DFT results

| crystal | space group | case | theory | magnetic moment [Bohr magnetons per atom] |
|---|---|---|---|---|
| MoSnS2Te2 | P-3m1, #164 | lattice parameters set to ZrSnS2Te2 values | DFT (LDA) | 0.31 |